DFT results

Crystal & Symmetry & Case & Functional & Remark & Result \\
\hline
Sc4CSeS2 & Cccm & - & v2-sregTM & - & electronic DOS in a window of about ±0.4 eV centered on the Fermi energy 0.370 states/eV per atom \\
Pt3AuSn8 & R-3 & at 3 GPa & DFT (PBEsol) & - & electronic DOS in a window of about ±0.4 eV centered on the Fermi energy 0.485 states/eV per atom \\
Co3Ir3Al5Ge & Cmm2 & - & DFT (PBEsol) & - & electronic DOS in a window of about ±0.4 eV centered on the Fermi energy 0.373 states/eV per atom; spin polarisation of the electronic states near the Fermi level 12.76 %; largest local magnetic moment (spin contribution) 0.586 μ_B \\
PtNi4 & I4/mmm & without spin polarization & v2-sregTM & - & electronic DOS in a window of about ±0.4 eV centered on the Fermi energy 1.963 states/eV per atom \\
Hf2Nb2WC5 & R3m & - & DFT (r2SCAN) & - & electronic DOS in a window of about ±0.4 eV centered on the Fermi energy 0.276 states/eV per atom \\
Sr5Ga5Si & P-6m2 & - & r2SCAN+rVV10 & - & electronic DOS in a window of about ±0.4 eV centered on the Fermi energy 0.326 states/eV per atom \\
TaSeS & Pm & - & rev-vdW-DF2 & - & electronic DOS in a window of about ±0.4 eV centered on the Fermi energy 0.532 states/eV per atom \\
CaAs & P-62m & [0001] axis strained uniaxially by -1% & vdW-DF-C09 & - & electronic DOS in a window of about ±0.4 eV centered on the Fermi energy 0.111 states/eV per atom \\
ordered In0.625Ga0.375Sb & C2/m & - & hybrid DFT (HSE06) & - & electronic DOS in a window of about ±0.4 eV centered on the Fermi energy 0.504 states/eV per atom \\
NbWS2Se2 & Pm & biaxial ε∥ = +1.6%, (001) plane & DFT-LDA & - & electronic DOS in a window of about ±0.4 eV centered on the Fermi energy 0.379 states/eV per atom \\
TaTiSi4 & P2/c & biaxial ε∥ = -1.5%, (100) plane & r2SCAN+SOC & - & electronic DOS in a window of about ±0.4 eV centered on the Fermi energy 0.258 states/eV per atom \\
Hf3NbO8 & Cmmm & - & optB88-vdW & - & electronic DOS in a window of about ±0.4 eV centered on the Fermi energy 0.409 states/eV per atom \\
Ta2MnPd9 & I4/mmm & +2.4% uniaxial strain along [100], other dimensions held & hybrid DFT (HSE06) & not the ground state & electronic DOS in a window of about ±0.4 eV centered on the Fermi energy 0.397 states/eV per atom; spin polarisation of the electronic states near the Fermi level 14.51 %; largest local magnetic moment (spin contribution) 4.588 μ_B; σ (uniaxial, tension positive) 7.119 GPa \\
Ca2CoNi3 & C2/m & - & DFT (r2SCAN) & - & electronic DOS in a window of about ±0.4 eV centered on the Fermi energy 0.726 states/eV per atom; largest local magnetic moment (spin contribution) 1.782 μ_B \\
W3MoSe4Te4 & Pm & +3% biaxial strain in the (001) plane & LDA+SOC & - & electronic DOS in a window of about ±0.4 eV centered on the Fermi energy 0.348 states/eV per atom \\
Pb3Au2Zn2P4 & P-3m1 & - & DFT (r2SCAN) & - & electronic DOS in a window of about ±0.4 eV centered on the Fermi energy 0.179 states/eV per atom \\
Y3Co7Cu2 & R-3m & at the lattice parameters of Y3Co7Pt2 & DFT (r2SCAN) & - & electronic DOS in a window of about ±0.4 eV centered on the Fermi energy 0.761 states/eV per atom; spin polarisation of the electronic states near the Fermi level -47.07 %; largest local magnetic moment (spin contribution) 1.694 μ_B \\
Ni2CuAuSe8 & C2/m & - & optPBE-vdW & - & electronic DOS in a window of about ±0.4 eV centered on the Fermi energy 0.481 states/eV per atom \\
calcium ferrite-type NaTi2O4 & - & - & WC & - & electronic DOS in a window of about ±0.4 eV centered on the Fermi energy 0.521 states/eV per atom; spin polarisation of the electronic states near the Fermi level 39.32 %; largest local magnetic moment (spin contribution) 0.390 μ_B \\
IrCr2SbO8 & Cmmm & +0.75% uniaxial strain along [001] & DFT (r2SCAN) & doubtful & electronic DOS in a window of about ±0.4 eV centered on the Fermi energy 0.206 states/eV per atom; spin polarisation of the electronic states near the Fermi level 84.05 %; largest local magnetic moment (spin contribution) 2.656 μ_B; strain energy 0.697 meV per atom; σ (uniaxial, tension positive) 3.040 GPa \\
Ir3RuTe8 & R-3 & - & hybrid DFT (HSE06) & - & electronic DOS in a window of about ±0.4 eV centered on the Fermi energy 0.551 states/eV per atom \\
C9H7Bi3 & P-1 & - & rVV10 & - & electronic DOS in a window of about ±0.4 eV centered on the Fermi energy 0.137 states/eV per atom \\
PdAu2In6 & C2/c & - & DFT (PBEsol) & - & electronic DOS in a window of about ±0.4 eV centered on the Fermi energy 0.343 states/eV per atom; energy difference ΔE with respect to the Immm ordered configuration -0.154 meV per atom \\
Ta2MoRu8Ni & P3m1 & - & DFT (r2SCAN) & - & electronic DOS in a window of about ±0.4 eV centered on the Fermi energy 1.093 states/eV per atom \\